Relaxed structures from a DFT study of Bi at the Σ11 (332)[1-10] symmetric tilt grain boundary in fcc Cu

They can include metastable forms and reference structures, such as a clean host or a free molecule. Learned potentials proposed many of the starting structures, and made any amorphous part.

A periodic cell (BiCu247), relaxed in r2SCAN with the first 40 atoms held:
248
Lattice="10.1135 0 0 5.0567 11.8591 0 0 0 24.1077" pbc="T T T"
Cu 1.264 0.145 0.593
Cu 3.793 0.145 0.593
Cu 6.321 0.145 0.593
Cu 8.849 0.145 0.593
Cu 2.528 2.314 0.646
Cu 5.057 2.314 0.646
Cu 7.585 2.314 0.646
Cu 10.113 2.314 0.646
Cu 3.793 4.415 1.07
Cu 6.321 4.415 1.07
Cu 8.849 4.415 1.07
Cu 11.377 4.415 1.07
Cu 5.057 6.715 1.414
Cu 7.585 6.715 1.414
Cu 10.113 6.715 1.414
Cu 12.641 6.715 1.414
Cu 6.321 8.959 1.498
Cu 8.849 8.959 1.498
Cu 11.377 8.959 1.498
Cu 13.906 8.959 1.498
Cu 3.793 3.03 22.609
Cu 6.321 3.03 22.609
Cu 8.849 3.03 22.609
Cu 11.377 3.03 22.609
Cu 2.528 0.786 22.694
Cu 5.057 0.786 22.694
Cu 7.585 0.786 22.694
Cu 10.113 0.786 22.694
Cu 6.321 10.344 23.037
Cu 8.849 10.344 23.037
Cu 11.377 10.344 23.037
Cu 13.906 10.344 23.037
Cu 3.793 6.074 23.515
Cu 6.321 6.074 23.515
Cu 8.849 6.074 23.515
Cu 11.377 6.074 23.515
Cu 5.057 8.244 23.462
Cu 7.585 8.244 23.462
Cu 10.113 8.244 23.462
Cu 12.641 8.244 23.462
Cu 5.057 10.943 2.353
Cu 7.585 10.943 2.353
Cu 10.113 10.945 2.352
Cu 12.642 10.944 2.352
Cu 1.265 1.301 2.687
Cu 3.794 1.304 2.689
Cu 6.322 1.308 2.689
Cu 8.849 1.305 2.688
Cu 2.53 3.441 2.972
Cu 5.058 3.448 2.982
Cu 7.585 3.448 2.982
Cu 10.113 3.441 2.972
Cu 3.795 5.644 3.291
Cu 6.322 5.645 3.296
Cu 8.849 5.643 3.289
Cu 11.378 5.638 3.28
Cu 5.06 7.873 3.578
Cu 7.586 7.873 3.576
Cu 10.115 7.874 3.571
Cu 12.646 7.874 3.573
Cu 6.321 9.928 4.17
Cu 8.849 9.927 4.165
Cu 11.378 9.926 4.161
Cu 13.907 9.926 4.167
Cu 2.528 0.22 4.594
Cu 5.057 0.223 4.593
Cu 7.586 0.223 4.593
Cu 10.115 0.22 4.594
Cu 1.264 2.395 4.899
Cu 3.795 2.399 4.905
Cu 6.321 2.404 4.912
Cu 8.848 2.398 4.906
Cu 2.531 4.57 5.186
Cu 5.057 4.583 5.209
Cu 7.587 4.583 5.209
Cu 10.114 4.569 5.185
Cu 3.798 6.773 5.51
Cu 6.324 6.774 5.522
Cu 8.85 6.773 5.509
Cu 11.379 6.763 5.486
Cu 5.061 8.889 6.013
Cu 7.585 8.89 6.011
Cu 10.113 8.888 6.001
Cu 12.645 8.888 6.003
Cu 6.321 11 6.515
Cu 8.842 11.005 6.498
Cu 11.378 11.005 6.492
Cu 13.915 11.004 6.499
Cu 2.528 1.328 6.818
Cu 5.058 1.327 6.825
Cu 7.585 1.327 6.826
Cu 10.115 1.327 6.819
Cu 3.799 3.499 7.122
Cu 6.323 3.508 7.133
Cu 8.846 3.498 7.122
Cu 11.38 3.492 7.111
Cu 2.533 5.656 7.391
Cu 5.059 5.687 7.439
Cu 7.587 5.686 7.439
Cu 10.113 5.654 7.391
Cu 3.801 7.85 7.849
Cu 8.846 7.849 7.847
Cu 11.38 7.806 7.792
Cu 6.324 7.851 7.856
Cu 10.095 9.943 8.395
Cu 12.662 9.944 8.396
Cu 5.065 9.914 8.459
Cu 7.58 9.915 8.457
Cu 1.264 0.277 8.739
Cu 3.777 0.279 8.73
Cu 6.321 0.274 8.736
Cu 8.865 0.28 8.73
Cu 2.531 2.457 9.05
Cu 10.114 2.457 9.05
Cu 5.062 2.453 9.06
Cu 7.584 2.453 9.061
Cu 11.378 4.565 9.345
Cu 3.812 4.569 9.358
Cu 6.321 4.594 9.363
Cu 8.83 4.569 9.359
Cu 10.063 6.683 9.59
Cu 12.696 6.685 9.591
Cu 5.072 6.812 9.674
Cu 7.572 6.811 9.674
Cu 3.906 8.842 10.517
Cu 8.732 8.839 10.527
Cu 6.319 8.823 10.557
Cu 5.072 11.094 10.642
Cu 7.572 11.092 10.641
Cu 10.071 11.166 10.634
Cu 12.686 11.167 10.633
Bi 11.376 8.704 10.702
Cu 1.27 1.524 10.975
Cu 3.789 1.53 10.984
Cu 6.326 1.521 10.99
Cu 8.864 1.529 10.985
Cu 2.534 3.618 11.409
Cu 5.065 3.61 11.42
Cu 7.583 3.61 11.419
Cu 10.113 3.617 11.409
Cu 3.81 5.778 11.467
Cu 6.325 5.782 11.468
Cu 8.839 5.779 11.468
Cu 11.38 5.765 11.465
Cu 5.066 9.561 12.713
Cu 7.572 9.562 12.712
Cu 6.321 11.747 12.66
Cu 8.831 11.743 12.665
Cu 11.378 11.731 12.665
Cu 13.924 11.744 12.667
Cu 10.057 9.597 12.883
Cu 12.695 9.597 12.884
Cu 6.317 7.451 13.125
Cu 3.799 7.436 13.156
Cu 8.836 7.437 13.154
Cu 11.374 7.397 13.251
Cu 1.267 2.908 13.547
Cu 2.533 5.145 13.478
Cu 5.059 5.147 13.477
Cu 7.584 5.147 13.478
Cu 10.111 5.145 13.478
Cu 3.795 2.903 13.552
Cu 6.323 2.903 13.563
Cu 8.851 2.903 13.553
Cu 2.523 0.939 14.442
Cu 5.054 0.924 14.436
Cu 7.588 0.924 14.437
Cu 10.12 0.939 14.442
Cu 6.319 10.578 14.765
Cu 8.828 10.591 14.799
Cu 11.376 10.587 14.815
Cu 13.924 10.589 14.801
Cu 5.058 8.427 15.048
Cu 7.581 8.428 15.047
Cu 10.104 8.419 15.102
Cu 12.648 8.418 15.103
Cu 3.79 6.211 15.369
Cu 6.32 6.221 15.356
Cu 8.85 6.212 15.367
Cu 11.377 6.189 15.4
Cu 2.531 3.972 15.639
Cu 5.058 3.983 15.64
Cu 7.586 3.983 15.64
Cu 10.114 3.972 15.64
Cu 1.265 1.934 16.268
Cu 3.796 1.932 16.259
Cu 6.322 1.931 16.253
Cu 8.848 1.931 16.26
Cu 5.062 11.648 16.696
Cu 7.581 11.649 16.696
Cu 10.111 11.647 16.703
Cu 12.645 11.647 16.704
Cu 6.322 9.463 16.982
Cu 8.845 9.463 17.001
Cu 11.379 9.461 17.015
Cu 13.912 9.463 17.002
Cu 5.055 7.277 17.271
Cu 7.585 7.277 17.27
Cu 10.113 7.269 17.293
Cu 12.641 7.268 17.295
Cu 3.793 5.077 17.584
Cu 6.322 5.083 17.578
Cu 8.852 5.078 17.583
Cu 11.38 5.068 17.598
Cu 2.532 2.968 18.097
Cu 5.059 2.972 18.091
Cu 7.584 2.972 18.092
Cu 10.111 2.968 18.098
Cu 1.263 0.863 18.611
Cu 3.791 0.863 18.609
Cu 6.32 0.864 18.609
Cu 8.849 0.863 18.609
Cu 5.059 10.526 18.912
Cu 7.582 10.525 18.912
Cu 10.112 10.526 18.919
Cu 12.643 10.526 18.919
Cu 3.791 8.339 19.202
Cu 6.319 8.34 19.193
Cu 8.846 8.339 19.201
Cu 11.375 8.338 19.209
Cu 5.056 6.16 19.498
Cu 7.584 6.159 19.497
Cu 10.113 6.156 19.508
Cu 12.641 6.156 19.509
Cu 3.793 4.008 19.931
Cu 6.32 4.01 19.929
Cu 8.848 4.008 19.931
Cu 11.378 4.004 19.936
Cu 2.529 1.957 20.542
Cu 5.056 1.959 20.54
Cu 7.584 1.958 20.54
Cu 10.112 1.957 20.541
Cu 6.322 11.581 20.821
Cu 8.849 11.581 20.821
Cu 11.379 11.582 20.821
Cu 13.908 11.582 20.821
Cu 5.057 9.379 21.128
Cu 7.584 9.378 21.128
Cu 10.112 9.378 21.132
Cu 12.642 9.378 21.132
Cu 3.794 7.236 21.416
Cu 6.322 7.236 21.413
Cu 8.849 7.235 21.416
Cu 11.378 7.235 21.419
Cu 5.058 5.017 21.75
Cu 7.585 5.017 21.749
Cu 2.529 5.016 21.752
Cu 10.114 5.016 21.752

A periodic cell (BiCu247), relaxed in r2SCAN with the first 40 atoms held:
248
Lattice="10.1135 0 0 5.0567 11.8591 0 0 0 24.1077" pbc="T T T"
Cu 1.264 0.145 0.593
Cu 3.793 0.145 0.593
Cu 6.321 0.145 0.593
Cu 8.849 0.145 0.593
Cu 2.528 2.314 0.646
Cu 5.057 2.314 0.646
Cu 7.585 2.314 0.646
Cu 10.113 2.314 0.646
Cu 3.793 4.415 1.07
Cu 6.321 4.415 1.07
Cu 8.849 4.415 1.07
Cu 11.377 4.415 1.07
Cu 5.057 6.715 1.414
Cu 7.585 6.715 1.414
Cu 10.113 6.715 1.414
Cu 12.641 6.715 1.414
Cu 6.321 8.959 1.498
Cu 8.849 8.959 1.498
Cu 11.377 8.959 1.498
Cu 13.906 8.959 1.498
Cu 3.793 3.03 22.609
Cu 6.321 3.03 22.609
Cu 8.849 3.03 22.609
Cu 11.377 3.03 22.609
Cu 2.528 0.786 22.694
Cu 5.057 0.786 22.694
Cu 7.585 0.786 22.694
Cu 10.113 0.786 22.694
Cu 6.321 10.344 23.037
Cu 8.849 10.344 23.037
Cu 11.377 10.344 23.037
Cu 13.906 10.344 23.037
Cu 3.793 6.074 23.515
Cu 6.321 6.074 23.515
Cu 8.849 6.074 23.515
Cu 11.377 6.074 23.515
Cu 5.057 8.244 23.462
Cu 7.585 8.244 23.462
Cu 10.113 8.244 23.462
Cu 12.641 8.244 23.462
Cu 5.056 10.947 2.355
Cu 7.585 10.946 2.356
Cu 10.114 10.946 2.357
Cu 12.642 10.946 2.357
Cu 1.264 1.3 2.696
Cu 3.793 1.298 2.697
Cu 6.321 1.297 2.699
Cu 8.849 1.299 2.697
Cu 2.529 3.44 2.979
Cu 5.057 3.438 2.978
Cu 7.585 3.438 2.978
Cu 10.113 3.44 2.979
Cu 3.792 5.641 3.284
Cu 6.322 5.639 3.283
Cu 8.851 5.641 3.284
Cu 11.378 5.644 3.288
Cu 5.058 7.878 3.566
Cu 7.588 7.878 3.566
Cu 10.116 7.88 3.57
Cu 12.643 7.88 3.569
Cu 6.321 9.928 4.164
Cu 8.85 9.933 4.168
Cu 11.378 9.936 4.173
Cu 13.906 9.934 4.168
Cu 2.529 0.218 4.612
Cu 5.057 0.217 4.619
Cu 7.586 0.218 4.618
Cu 10.114 0.218 4.611
Cu 1.265 2.397 4.915
Cu 3.793 2.395 4.915
Cu 6.322 2.394 4.917
Cu 8.851 2.396 4.915
Cu 2.528 4.577 5.196
Cu 5.057 4.578 5.19
Cu 7.588 4.577 5.189
Cu 10.117 4.578 5.195
Cu 3.792 6.773 5.494
Cu 6.324 6.771 5.487
Cu 8.855 6.773 5.493
Cu 11.38 6.776 5.501
Cu 5.054 8.887 5.994
Cu 7.59 8.888 5.993
Cu 10.116 8.896 6.002
Cu 12.642 8.896 6.002
Cu 6.321 10.982 6.514
Cu 8.85 10.992 6.535
Cu 11.379 10.996 6.544
Cu 13.908 10.992 6.535
Cu 2.531 1.322 6.84
Cu 5.058 1.328 6.847
Cu 7.589 1.328 6.847
Cu 10.115 1.322 6.838
Cu 3.8 3.518 7.118
Cu 6.324 3.52 7.114
Cu 8.849 3.518 7.117
Cu 11.381 3.511 7.128
Cu 2.53 5.686 7.413
Cu 5.058 5.69 7.403
Cu 7.59 5.69 7.402
Cu 10.118 5.686 7.412
Cu 3.788 7.841 7.817
Cu 6.323 7.837 7.8
Cu 8.858 7.84 7.816
Cu 11.38 7.844 7.824
Cu 5.058 9.861 8.46
Cu 7.584 9.861 8.459
Cu 10.113 9.881 8.48
Cu 12.642 9.881 8.481
Cu 1.266 0.222 8.727
Cu 3.797 0.256 8.766
Cu 6.323 0.272 8.765
Cu 8.849 0.256 8.766
Cu 2.569 2.492 9.029
Cu 5.076 2.499 9.047
Cu 7.574 2.499 9.047
Cu 10.08 2.491 9.029
Cu 3.805 4.647 9.349
Cu 6.322 4.646 9.338
Cu 8.84 4.645 9.348
Cu 11.379 4.639 9.354
Cu 10.118 6.836 9.632
Cu 12.643 6.837 9.634
Cu 5.066 6.853 9.618
Cu 7.581 6.851 9.617
Cu 3.778 8.75 10.6
Cu 6.322 8.747 10.624
Cu 8.867 8.749 10.599
Cu 11.379 8.786 10.577
Cu 5.03 10.928 10.633
Cu 7.621 10.929 10.632
Cu 10.127 11.035 10.636
Cu 12.637 11.034 10.637
Cu 3.933 1.53 10.985
Cu 6.326 1.539 10.984
Cu 8.718 1.533 10.991
Bi 1.27 1.565 11.27
Cu 5.086 3.678 11.408
Cu 7.562 3.679 11.407
Cu 2.628 3.799 11.438
Cu 10.021 3.797 11.437
Cu 3.828 5.91 11.446
Cu 6.326 5.864 11.436
Cu 8.824 5.91 11.445
Cu 11.382 5.887 11.456
Cu 8.86 11.661 12.633
Cu 11.382 11.716 12.629
Cu 13.905 11.662 12.633
Cu 5.022 9.435 12.741
Cu 7.626 9.434 12.741
Cu 10.129 9.531 12.715
Cu 12.633 9.531 12.716
Cu 6.326 11.418 12.737
Cu 3.766 7.426 13.21
Cu 6.321 7.402 13.198
Cu 8.876 7.425 13.21
Cu 11.378 7.461 13.186
Cu 2.535 5.204 13.487
Cu 5.06 5.16 13.466
Cu 7.589 5.159 13.466
Cu 10.113 5.202 13.486
Cu 3.802 2.944 13.606
Cu 6.326 2.914 13.558
Cu 8.849 2.94 13.601
Cu 11.381 3.024 13.743
Cu 2.52 0.892 14.401
Cu 5.049 0.915 14.394
Cu 7.597 0.914 14.393
Cu 10.127 0.893 14.4
Cu 8.838 10.553 14.762
Cu 11.378 10.567 14.751
Cu 13.918 10.553 14.762
Cu 6.321 10.505 14.857
Cu 5.057 8.393 15.097
Cu 7.587 8.393 15.097
Cu 10.114 8.43 15.085
Cu 12.643 8.43 15.085
Cu 3.801 6.21 15.397
Cu 6.322 6.195 15.39
Cu 8.843 6.21 15.396
Cu 11.378 6.229 15.389
Cu 7.582 3.989 15.649
Cu 2.543 4.018 15.681
Cu 5.066 3.988 15.651
Cu 10.103 4.018 15.679
Cu 1.266 1.939 16.225
Cu 3.788 1.931 16.22
Cu 6.324 1.923 16.22
Cu 8.857 1.932 16.218
Cu 5.058 11.648 16.687
Cu 7.587 11.646 16.688
Cu 10.112 11.643 16.663
Cu 12.645 11.643 16.663
Cu 6.324 9.446 17.033
Cu 8.847 9.467 16.998
Cu 11.38 9.471 16.992
Cu 13.913 9.467 16.997
Cu 5.06 7.269 17.306
Cu 7.584 7.269 17.306
Cu 10.113 7.28 17.295
Cu 12.645 7.28 17.295
Cu 3.8 5.081 17.608
Cu 6.324 5.076 17.604
Cu 8.848 5.082 17.608
Cu 11.38 5.088 17.608
Cu 2.53 2.965 18.084
Cu 5.058 2.96 18.075
Cu 7.588 2.961 18.074
Cu 10.115 2.965 18.083
Cu 1.265 0.864 18.593
Cu 3.795 0.861 18.589
Cu 6.321 0.858 18.583
Cu 8.848 0.861 18.588
Cu 5.058 10.531 18.916
Cu 7.588 10.531 18.917
Cu 10.115 10.531 18.903
Cu 12.643 10.531 18.902
Cu 3.794 8.347 19.206
Cu 6.321 8.341 19.222
Cu 8.849 8.347 19.206
Cu 11.377 8.348 19.202
Cu 5.057 6.159 19.52
Cu 7.585 6.159 19.52
Cu 10.113 6.163 19.515
Cu 12.642 6.163 19.515
Cu 3.794 4.001 19.93
Cu 6.322 3.999 19.925
Cu 8.849 4.001 19.929
Cu 11.379 4.003 19.931
Cu 2.529 1.953 20.533
Cu 5.057 1.951 20.53
Cu 7.584 1.951 20.53
Cu 10.113 1.953 20.533
Cu 6.322 11.585 20.817
Cu 8.851 11.585 20.816
Cu 11.378 11.585 20.812
Cu 13.905 11.585 20.815
Cu 5.056 9.384 21.134
Cu 7.586 9.384 21.134
Cu 10.114 9.386 21.127
Cu 12.642 9.386 21.127
Cu 3.792 7.242 21.422
Cu 6.321 7.239 21.426
Cu 8.85 7.241 21.422
Cu 11.378 7.242 21.42
Cu 2.529 5.016 21.751
Cu 5.058 5.013 21.75
Cu 7.585 5.013 21.75
Cu 10.114 5.016 21.751

A periodic cell (BiCu247), relaxed in r2SCAN with the first 40 atoms held:
248
Lattice="10.1135 0 0 5.0567 11.8591 0 0 0 24.1077" pbc="T T T"
Cu 1.264 0.145 0.593
Cu 3.793 0.145 0.593
Cu 6.321 0.145 0.593
Cu 8.849 0.145 0.593
Cu 2.528 2.314 0.646
Cu 5.057 2.314 0.646
Cu 7.585 2.314 0.646
Cu 10.113 2.314 0.646
Cu 3.793 4.415 1.07
Cu 6.321 4.415 1.07
Cu 8.849 4.415 1.07
Cu 11.377 4.415 1.07
Cu 5.057 6.715 1.414
Cu 7.585 6.715 1.414
Cu 10.113 6.715 1.414
Cu 12.641 6.715 1.414
Cu 6.321 8.959 1.498
Cu 8.849 8.959 1.498
Cu 11.377 8.959 1.498
Cu 13.906 8.959 1.498
Cu 3.793 3.03 22.609
Cu 6.321 3.03 22.609
Cu 8.849 3.03 22.609
Cu 11.377 3.03 22.609
Cu 2.528 0.786 22.694
Cu 5.057 0.786 22.694
Cu 7.585 0.786 22.694
Cu 10.113 0.786 22.694
Cu 6.321 10.344 23.037
Cu 8.849 10.344 23.037
Cu 11.377 10.344 23.037
Cu 13.906 10.344 23.037
Cu 3.793 6.074 23.515
Cu 6.321 6.074 23.515
Cu 8.849 6.074 23.515
Cu 11.377 6.074 23.515
Cu 5.057 8.244 23.462
Cu 7.585 8.244 23.462
Cu 10.113 8.244 23.462
Cu 12.641 8.244 23.462
Cu 5.056 10.937 2.345
Cu 7.586 10.94 2.352
Cu 10.114 10.94 2.356
Cu 12.64 10.939 2.352
Cu 1.265 1.292 2.69
Cu 3.794 1.29 2.697
Cu 6.319 1.29 2.696
Cu 8.848 1.292 2.689
Cu 2.53 3.429 2.973
Cu 5.057 3.428 2.976
Cu 7.584 3.428 2.972
Cu 10.114 3.43 2.97
Cu 3.793 5.626 3.281
Cu 6.322 5.626 3.281
Cu 8.85 5.629 3.282
Cu 11.378 5.628 3.283
Cu 5.059 7.851 3.569
Cu 7.589 7.855 3.571
Cu 10.114 7.861 3.572
Cu 12.64 7.856 3.571
Cu 6.322 9.902 4.15
Cu 13.905 9.902 4.15
Cu 8.85 9.914 4.167
Cu 11.377 9.914 4.167
Cu 2.529 0.197 4.602
Cu 5.057 0.198 4.615
Cu 7.585 0.196 4.601
Cu 10.113 0.189 4.582
Cu 1.266 2.377 4.9
Cu 3.795 2.376 4.912
Cu 6.321 2.376 4.912
Cu 8.85 2.377 4.899
Cu 2.53 4.554 5.189
Cu 5.059 4.557 5.19
Cu 7.588 4.555 5.187
Cu 10.115 4.555 5.185
Cu 3.794 6.739 5.495
Cu 6.325 6.739 5.494
Cu 8.855 6.744 5.497
Cu 11.378 6.744 5.497
Cu 5.058 8.846 5.983
Cu 7.591 8.853 5.992
Cu 10.115 8.864 6.003
Cu 12.639 8.853 5.993
Cu 6.322 10.936 6.487
Cu 13.906 10.936 6.486
Cu 8.848 10.961 6.533
Cu 11.38 10.961 6.532
Cu 2.532 1.295 6.822
Cu 5.059 1.299 6.843
Cu 7.587 1.294 6.82
Cu 10.115 1.273 6.782
Cu 3.801 3.49 7.115
Cu 6.322 3.49 7.114
Cu 8.853 3.483 7.104
Cu 11.384 3.483 7.105
Cu 2.537 5.657 7.408
Cu 5.061 5.657 7.418
Cu 7.586 5.657 7.407
Cu 10.118 5.654 7.408
Cu 3.795 7.8 7.811
Cu 6.324 7.799 7.81
Cu 8.855 7.801 7.821
Cu 11.377 7.802 7.822
Cu 5.058 9.812 8.458
Cu 7.59 9.821 8.467
Cu 10.114 9.84 8.486
Cu 12.638 9.822 8.468
Cu 1.27 0.162 8.67
Cu 8.848 0.161 8.669
Cu 3.793 0.225 8.751
Cu 6.325 0.225 8.751
Cu 10.12 2.381 8.952
Cu 2.554 2.455 9.021
Cu 5.064 2.459 9.049
Cu 7.573 2.454 9.02
Cu 6.318 4.602 9.35
Cu 8.833 4.617 9.316
Cu 11.403 4.617 9.317
Cu 3.805 4.601 9.352
Cu 5.059 6.822 9.645
Cu 7.576 6.818 9.638
Cu 10.116 6.812 9.645
Cu 12.657 6.82 9.64
Cu 8.854 8.736 10.617
Cu 11.376 8.738 10.615
Cu 3.794 8.752 10.603
Cu 6.322 8.75 10.605
Cu 5.061 10.981 10.616
Cu 7.608 10.963 10.629
Cu 10.118 11.005 10.64
Cu 12.627 10.966 10.63
Cu 1.375 1.289 10.801
Cu 8.761 1.288 10.8
Cu 3.833 1.466 10.942
Cu 6.302 1.466 10.943
Cu 2.647 3.584 11.422
Cu 5.063 3.591 11.441
Cu 7.478 3.585 11.424
Cu 3.807 5.8 11.452
Cu 6.315 5.8 11.451
Cu 8.818 5.868 11.46
Cu 11.416 5.869 11.461
Bi 10.119 3.417 11.589
Cu 6.316 11.687 12.634
Cu 8.843 11.707 12.631
Cu 11.387 11.707 12.632
Cu 13.914 11.686 12.635
Cu 5.058 9.532 12.72
Cu 7.585 9.54 12.728
Cu 12.645 9.54 12.726
Cu 10.115 9.555 12.725
Cu 3.791 7.444 13.141
Cu 6.322 7.444 13.14
Cu 8.849 7.47 13.167
Cu 11.378 7.471 13.169
Cu 2.544 5.184 13.499
Cu 5.06 5.167 13.479
Cu 7.576 5.182 13.498
Cu 3.803 2.94 13.643
Cu 6.317 2.94 13.639
Cu 10.116 5.284 13.581
Cu 1.316 2.99 13.919
Cu 8.806 2.992 13.918
Cu 2.53 0.899 14.412
Cu 5.058 0.91 14.401
Cu 7.587 0.9 14.411
Cu 10.115 0.904 14.424
Cu 6.318 10.571 14.763
Cu 8.849 10.566 14.757
Cu 11.379 10.566 14.758
Cu 13.91 10.571 14.764
Cu 5.058 8.434 15.054
Cu 7.577 8.436 15.066
Cu 10.114 8.434 15.075
Cu 12.652 8.436 15.066
Cu 3.806 6.251 15.384
Cu 6.309 6.251 15.383
Cu 8.828 6.258 15.415
Cu 11.4 6.258 15.416
Cu 5.059 4.034 15.681
Cu 2.557 4.065 15.742
Cu 7.559 4.065 15.739
Cu 10.115 4.077 15.777
Cu 3.793 1.954 16.223
Cu 6.323 1.954 16.221
Cu 1.267 1.95 16.258
Cu 8.849 1.951 16.256
Cu 5.059 11.656 16.683
Cu 7.588 11.656 16.675
Cu 10.115 11.66 16.665
Cu 12.642 11.656 16.674
Cu 6.322 9.482 16.989
Cu 8.851 9.48 16.989
Cu 11.381 9.479 16.989
Cu 13.911 9.482 16.989
Cu 5.058 7.309 17.296
Cu 7.579 7.306 17.301
Cu 10.114 7.301 17.306
Cu 12.65 7.305 17.302
Cu 3.803 5.124 17.629
Cu 6.315 5.125 17.628
Cu 8.845 5.124 17.653
Cu 11.387 5.124 17.653
Cu 2.533 2.987 18.099
Cu 5.058 2.989 18.078
Cu 7.583 2.988 18.097
Cu 10.115 2.987 18.112
Cu 1.266 0.875 18.595
Cu 3.793 0.878 18.584
Cu 6.32 0.878 18.583
Cu 8.848 0.875 18.593
Cu 5.059 10.544 18.908
Cu 7.587 10.545 18.904
Cu 10.115 10.546 18.898
Cu 12.643 10.544 18.903
Cu 3.793 8.367 19.208
Cu 6.32 8.367 19.208
Cu 8.848 8.365 19.207
Cu 11.378 8.365 19.208
Cu 5.056 6.189 19.529
Cu 7.581 6.188 19.534
Cu 10.114 6.186 19.54
Cu 12.645 6.188 19.535
Cu 3.796 4.019 19.936
Cu 6.319 4.019 19.935
Cu 8.848 4.017 19.949
Cu 11.38 4.017 19.949
Cu 2.53 1.962 20.535
Cu 5.056 1.963 20.53
Cu 7.583 1.962 20.534
Cu 10.113 1.961 20.537
Cu 6.322 11.593 20.814
Cu 8.85 11.595 20.81
Cu 11.378 11.595 20.81
Cu 13.907 11.593 20.814
Cu 5.057 9.396 21.13
Cu 7.585 9.397 21.129
Cu 10.113 9.399 21.126
Cu 12.641 9.398 21.128
Cu 3.794 7.257 21.429
Cu 6.321 7.257 21.429
Cu 8.849 7.257 21.431
Cu 11.379 7.257 21.431
Cu 2.532 5.022 21.758
Cu 5.058 5.022 21.756
Cu 7.583 5.022 21.758
Cu 10.114 5.022 21.761
